Compound	Symmetry	Method	ΔEg(ZPR) with r²SCAN phonons [meV]	ΔEg(300 K) vs. the clamped-nuclei gap (r²SCAN phonons) [meV]	Temperature derivative of the energy gap at T ≈ 300 K, with r²SCAN phonons [meV/K]
RbMgH3	Pm-3m	r2SCAN's harmonic phonons, and in part a learned potential's expansion of a structure that it relaxed and DFT didn't	-582	-647	-0.388